Calculated properties

| compound | symmetry | system | theory | remark | result |
|---|---|---|---|---|---|
| Ti3MoC4 | R-3m | neutral Mo vacancy, 32-atom cell | r2SCAN | - | mean outward shift of the defect site's first shell of neighbours 0.031 Å; largest shift of a host atom 0.052 Å |
| TiRh2Al | I4/mmm | neutral Ti vacancy, 32-site supercell | r2SCAN | doubtful: the result may have an error that comes from the set-up or the analysis | mean outward shift of the defect site's first shell of neighbours -0.013 Å |
| Ba2ScTaO6 | P4/mmm | neutral O vacancy (next to 2 Ta), 40-atom cell | r2SCAN | - | mean outward shift of the defect site's first shell of neighbours 0.000 Å; largest shift of a host atom 0.033 Å |
| K2TlInO4 | P2/m | neutral Tl vacancy, 32-site supercell | r2SCAN | - | mean outward shift of the defect site's first shell of neighbours 0.218 Å; largest shift of a host atom 0.226 Å |